{"compound": "SnMnF₆", "space_group": "R3̄, rhombohedral", "method": "r²SCAN+U and HSE06", "static relative permittivity": 6}
{"compound": "GaCrMoO6", "space_group": "P42nm", "method": "r²SCAN+U and HSE06", "static relative permittivity": 27}
{"compound": "SnO₂", "space_group": "Pbcn, orthorhombic", "method": "r²SCAN", "static relative permittivity": 11, "expt.": "SnO2 (P42/mnm): static permittivity = 9 (ceramic)"}
{"compound": "Ba2Ti6O13", "space_group": "C2/m", "method": "r²SCAN+U and HSE06", "static relative permittivity": 35}
{"compound": "ZrCoCa₂O₆", "space_group": "P2₁/c, monoclinic", "method": "r²SCAN+U and PBEsol+U", "static relative permittivity": 25}
{"compound": "H₃OCdCl₃", "space_group": "Pnma, orthorhombic", "method": "r²SCAN and r²SCAN+rVV10", "static relative permittivity": 7}
{"compound": "orthorhombic CaGeO₃ perovskite", "method": "r²SCAN", "static relative permittivity": 18, "expt.": "static permittivity = 25 (perovskite, approximate, decompressed high-pressure phase, infrared reflectivity)"}
{"compound": "Sr5CaTe6", "space_group": "C2/m", "method": "r²SCAN and r²SCAN+rVV10", "static relative permittivity": 10}
{"compound": "Ba₃B₂N₄", "space_group": "P2₁2₁2₁, orthorhombic", "method": "r²SCAN", "static relative permittivity": 16}
{"compound": "InCoAgF₆", "space_group": "P3̄1c, trigonal", "method": "r²SCAN+U and HSE06", "static relative permittivity": 6}
{"compound": "K₃BP₂", "space_group": "C2/c, monoclinic", "method": "r²SCAN and r²SCAN+rVV10", "static relative permittivity": 8}
{"compound": "NaCHN4·H2O", "space_group": "Pmma", "method": "r²SCAN and r²SCAN+rVV10", "static relative permittivity": 4}
{"compound": "MnNa₂F₅", "space_group": "P2₁/c, monoclinic", "method": "r²SCAN+U and HSE06", "static relative permittivity": 7}
{"compound": "GaLi₅S₄", "space_group": "P2₁/m, monoclinic", "method": "r²SCAN", "static relative permittivity": 12}
{"compound": "Ga4SnSb2Se", "space_group": "I-42m", "method": "r²SCAN and r²SCAN+rVV10", "static relative permittivity": 18}
{"compound": "Cd₃SeS₂", "space_group": "Fdd2, orthorhombic", "method": "r²SCAN and r²SCAN+rVV10", "static relative permittivity": 9}
{"compound": "LaAgSnTe3", "space_group": "P21/m", "method": "r²SCAN and r²SCAN+rVV10", "static relative permittivity": 29}
{"compound": "EuLiPS₄", "space_group": "I4₁/acd, tetragonal", "method": "r²SCAN and HSE06", "static relative permittivity": 7}
{"compound": "ErCsSiS₄", "space_group": "P2₁2₁2₁, orthorhombic", "method": "r²SCAN and r²SCAN+rVV10", "static relative permittivity": 9}
{"compound": "BiZnBa₂P", "space_group": "P2₁/m, monoclinic", "method": "r²SCAN and r²SCAN+rVV10", "static relative permittivity": 19}
{"compound": "Fe₂Cu₂Sr₃O₅S₂", "space_group": "I4/mmm, tetragonal", "method": "r²SCAN and PBEsol+U", "static relative permittivity": 23}
{"compound": "PuH2CP2O6", "space_group": "C2/m", "method": "r²SCAN and HSE06", "static relative permittivity": 8}
{"compound": "Nb₃AgO₈", "space_group": "Ibam, orthorhombic", "method": "r²SCAN", "static relative permittivity": 53}
{"compound": "MoMnF₅", "space_group": "C2/c, monoclinic", "method": "r²SCAN+U and HSE06", "static relative permittivity": 9}
{"compound": "V₃MgO₆", "space_group": "P1, triclinic", "method": "r²SCAN+U and HSE06", "static relative permittivity": 12}
{"compound": "Cu3Ta7O19", "space_group": "P63/m", "method": "r²SCAN", "static relative permittivity": 57}
{"compound": "Li₅NCl₂", "space_group": "R3̄m, rhombohedral", "method": "r²SCAN", "static relative permittivity": 10}
{"compound": "TaIr₃Ba₄O₁₂", "space_group": "R3̄m, rhombohedral", "method": "r²SCAN", "static relative permittivity": 24}
{"compound": "12R-CrNaCs₂F₆", "method": "r²SCAN+U and HSE06", "static relative permittivity": 6}
{"compound": "Hf₂La₂O₅Se₂", "space_group": "I4/mmm, tetragonal", "method": "r²SCAN", "static relative permittivity": 16}
{"compound": "CoCrO3", "space_group": "R-3", "method": "r²SCAN+U and HSE06", "static relative permittivity": 10}
{"compound": "MoAl₂F₉", "space_group": "P3̄m1, trigonal", "method": "r²SCAN+U and HSE06", "static relative permittivity": 5}